Calculated properties

With PBEsol (partly with r2SCAN force constants) + T-matrix and Boltzmann transport, we obtain for an Y-on-In substitution in ZnInGaO4 (indium gallium zinc oxide) (space group R3m, no. 160) (ordered model, neutral, 1e20 defects/cm³) (remark: the same calculation in r2SCAN missed its lab check; the real, disordered material conducts heat much less well) a mean phonon-defect scattering rate from the force-constant change alone (0.5 THz) of 0.0020 ns⁻¹, a mean phonon-defect scattering rate from the force-constant change alone (1 THz) of 0.030 ns⁻¹, a mean phonon-defect scattering rate from the force-constant change alone (1.5 THz) of 0.14 ns⁻¹, a mean phonon-defect scattering rate from the force-constant change alone (2 THz) of 1.6 ns⁻¹, a mean phonon-defect scattering rate from the force-constant change alone (3 THz) of 8.6 ns⁻¹ and a mean phonon-defect scattering rate from the force-constant change alone (4 THz) of 16 ns⁻¹.
With HSE06 (partly with r2SCAN force constants) + T-matrix and Boltzmann transport, we obtain for a Sb-on-In substitution in bixbyite indium oxide (space group Ia-3, no. 206) (S6-symmetric In site, charge +2, no free-carrier scattering, 1e20 defects/cm³) (remark: the same calculation in r2SCAN missed its lab check on dopants that give free carriers; the defect's scattering is probably a little low) a mean phonon-defect scattering rate from the force-constant change alone (0.5 THz) of 0.0061 ns⁻¹, a mean phonon-defect scattering rate from the force-constant change alone (1 THz) of 0.10 ns⁻¹, a mean phonon-defect scattering rate from the force-constant change alone (1.5 THz) of 0.54 ns⁻¹, a mean phonon-defect scattering rate from the force-constant change alone (2 THz) of 1.9 ns⁻¹, a mean phonon-defect scattering rate from the force-constant change alone (3 THz) of 19 ns⁻¹ and a mean phonon-defect scattering rate from the force-constant change alone (4 THz) of 53 ns⁻¹.
With HSE06 (partly with r2SCAN force constants) + T-matrix and Boltzmann transport, we obtain for Mg at an interstitial site in zinc-blende Ge0.5Si0.5 (ordered model, charge +2, no free-carrier scattering, 1e20 defects/cm³) (remark: the same calculation in r2SCAN missed its lab check on dopants that give free carriers; the real, disordered material conducts heat much less well) a mean phonon-defect scattering rate from the force-constant change alone (0.5 THz) of 0.0013 ns⁻¹, a mean phonon-defect scattering rate from the force-constant change alone (1 THz) of 0.026 ns⁻¹, a mean phonon-defect scattering rate from the force-constant change alone (1.5 THz) of 0.18 ns⁻¹, a mean phonon-defect scattering rate from the force-constant change alone (2 THz) of 0.95 ns⁻¹, a mean phonon-defect scattering rate from the force-constant change alone (3 THz) of 25 ns⁻¹ and a mean phonon-defect scattering rate from the force-constant change alone (4 THz) of 57 ns⁻¹.
Calculations on a Fe-on-C substitution in 4H-silicon carbide (space group P63mc, no. 186) (4H polytype, quasi-cubic (k) C site, neutral, Fe relaxed off the site, like an interstitial beside a vacancy, 1e20 defects/cm³) with r2SCAN + T-matrix and Boltzmann transport (remark: this method missed its lab check) yield a mean phonon-defect scattering rate from the force-constant change alone (2 THz) of 0.41 ns⁻¹, a mean phonon-defect scattering rate from the force-constant change alone (3 THz) of 2.7 ns⁻¹, a mean phonon-defect scattering rate from the force-constant change alone (4 THz) of 15 ns⁻¹, a mean phonon-defect scattering rate from the force-constant change alone (6 THz) of 120 ns⁻¹, a mean phonon-defect scattering rate from the force-constant change alone (8 THz) of 140 ns⁻¹ and a mean phonon-defect scattering rate from the force-constant change alone (12 THz) of 140 ns⁻¹.
Calculations on Li at an interstitial site in diamond (carbon) (charge -1, no free-carrier scattering, 1e20 defects/cm³) with r2SCAN + T-matrix and Boltzmann transport (remark: this method missed its lab check on dopants that give free carriers) yield a mean phonon-defect scattering rate from the force-constant change alone (4 THz) of 0.22 ns⁻¹, a mean phonon-defect scattering rate from the force-constant change alone (6 THz) of 1.2 ns⁻¹, a mean phonon-defect scattering rate from the force-constant change alone (8 THz) of 4.5 ns⁻¹, a mean phonon-defect scattering rate from the force-constant change alone (12 THz) of 33 ns⁻¹, a mean phonon-defect scattering rate from the force-constant change alone (16 THz) of 110 ns⁻¹ and a mean phonon-defect scattering rate from the force-constant change alone (24 THz) of 120 ns⁻¹.
With r2SCAN + T-matrix and Boltzmann transport, we obtain for a Sb-on-As substitution in cubic boron arsenide (neutral, 1e20 defects/cm³) (remark: this method missed its lab check) a mean phonon-defect scattering rate from the force-constant change alone (1.5 THz) of 0.0053 ns⁻¹, a mean phonon-defect scattering rate from the force-constant change alone (2 THz) of 0.019 ns⁻¹, a mean phonon-defect scattering rate from the force-constant change alone (3 THz) of 0.17 ns⁻¹, a mean phonon-defect scattering rate from the force-constant change alone (4 THz) of 1.6 ns⁻¹, a mean phonon-defect scattering rate from the force-constant change alone (6 THz) of 6.3 ns⁻¹ and a mean phonon-defect scattering rate from the force-constant change alone (8 THz) of 4.2 ns⁻¹.
Calculations on a substitutional Co dopant in diamond cubic silicon (space group Fd-3m, no. 227) (neutral, 1 unpaired electron, 1e20 defects/cm³) with r2SCAN + T-matrix and Boltzmann transport (remark: this method missed its lab check; leaves out scattering by the defect's spin or reorientation; rough, as its electronic state depends on the k-points) yield a mean phonon-defect scattering rate from the force-constant change alone (1 THz) of 8.8 ns⁻¹, a mean phonon-defect scattering rate from the force-constant change alone (1.5 THz) of 200 ns⁻¹, a mean phonon-defect scattering rate from the force-constant change alone (2 THz) of 620 ns⁻¹, a mean phonon-defect scattering rate from the force-constant change alone (3 THz) of 79 ns⁻¹, a mean phonon-defect scattering rate from the force-constant change alone (4 THz) of 97 ns⁻¹ and a mean phonon-defect scattering rate from the force-constant change alone (6 THz) of 100 ns⁻¹.
Calculations on Pb on Ge's site in diamond-cubic Ge (space group Fd-3m) (neutral, 1e20 defects/cm³) with PBEsol (partly with r2SCAN force constants) + T-matrix and Boltzmann transport (remark: the same calculation in r2SCAN missed its lab check; the host's gap nearly or wholly closes in this functional) yield a mean phonon-defect scattering rate from the force-constant change alone (0.5 THz) of 0.0068 ns⁻¹, a mean phonon-defect scattering rate from the force-constant change alone (1 THz) of 0.13 ns⁻¹, a mean phonon-defect scattering rate from the force-constant change alone (1.5 THz) of 4.2 ns⁻¹, a mean phonon-defect scattering rate from the force-constant change alone (2 THz) of 49 ns⁻¹, a mean phonon-defect scattering rate from the force-constant change alone (3 THz) of 28 ns⁻¹ and a mean phonon-defect scattering rate from the force-constant change alone (4 THz) of 0.57 ns⁻¹.